Calculations on the reaction O-H* + SiI4 → O-SiI3* + HI (first ligand exchange) on OH-functionalized amorphous SiO₂ (4.1 groups/nm²) (calculated in a cell of 1.45 square nanometers) with HSE06-D3(BJ)//r2SCAN+rVV10 with a ωB97M-V cluster correction (remark: r2SCAN+rVV10 missed its lab check on barriers; one patch of a glass that a learned potential made) yield an activation barrier (from the adsorbed state) of 1.44 eV, a transition-state energy (relative to the separated reactants) of 0.32 eV, a reverse barrier (from the adsorbed products) of 1.34 eV and an overall barrier (largest rise from any state to a later one, desorption included) of 1.44 eV.